DFT results

Crystal  Space group  System  Theory  Remark  Result
Br1 H2 O6 Rb1 Se2 Zn1  P2/c  T/K = 300  r²SCAN  -  cutoff frequency for 50% of the phonon heat transport in 100 nm grains 38 1/cm; cutoff frequency for 90% of the phonon heat transport in 100 nm grains 180 1/cm
cubic Nd₂O₃  -  T/K = 600  r²SCAN  -  cubic-to-harmonic force ratio in percent at classical thermal displacements 22; 4ph percentage of the scattering rate of heat-carrying modes 5; percentage contribution of tunneling to thermal conductivity 17
As2 Cu2 O7  C2/m  -  HSE  -  high-frequency dielectric constant 3.43; refractive index 1.85; linear birefringence 0.147; R (below Eg) 0.089; clamped-ion polarisability 14.5 Å³ per formula unit
ordered Sc₀.₁₂₅Ga₀.₈₇₅N  Cm  T/K = 300  r²SCAN  -  median mean free path of heat carriers 320 nm; κ-weighted median phonon speed 3.7 km s⁻¹; median phonon scattering time for heat-carrying modes 71 ps
uklonskovite (NaMg(SO₄)F·2H₂O)  -  n-type carriers  r²SCAN with spin–orbit coupling  -  S (300 K, doping 1e+18 cm⁻³) -410 uV/K; S (300 K, doping 1e+19 cm⁻³) -219 uV/K; S (300 K, doping 1e+20 cm⁻³) -72 uV/K
Bi1 C4 N4 Rb1 S4  P2₁2₁2  -  r²SCAN  without LO-TO splitting  highest Γ-point phonon frequency 2105 1/cm
antiperovskite Ca₃SnO  Pm3̄m  -  r²SCAN  -  minimum Ca–O interatomic distance 2.41 Å; minimum Ca–Sn interatomic distance 3.41 Å
La4 N2 S1 Te2  C2/m  -  HSE  -  high-frequency dielectric constant 7.23; refractive index 2.69; linear birefringence 0.126; R (below Eg) 0.210; clamped-ion polarisability 38.3 Å³ per formula unit
G-phase Sc₆Ni₇Al₁₆  -  -  r²SCAN  without LO-TO splitting  highest Γ-point phonon frequency 391 1/cm
olivine LiScGeO₄  -  -  r²SCAN  -  root mean square displacement (RMSD) of Ge along the crystallographic a axis at 298 K 0.066 Å; rms displacement u_rms of Ge along [010] at T = 298 K 0.072 Å; √⟨u_c²⟩ of Ge at 298 K 0.062 Å; root mean square displacement (RMSD) of O along the crystallographic a axis at 298 K 0.089 Å; rms displacement u_rms of O along [010] at T = 298 K 0.091 Å; √⟨u_c²⟩ of O at 298 K 0.081 Å
Ag1 In1 Se4 Si1  I4̄  -  r²SCAN+rVV10 and r²SCAN  -  maximum squared thickness-shear coupling factor 2.4 %; maximum e31,f of a clamped film 0.24 C/m²; maximum thin-film energy harvesting figure of merit 0.66 GPa
F6 Li2 Sn1  P4₂/mnm  -  r²SCAN  -  1D u_rms(Li) at 0 K 0.089 Å; 1D u_rms(Sn) at 0 K 0.035 Å; 1D u_rms(F) at 0 K 0.064 Å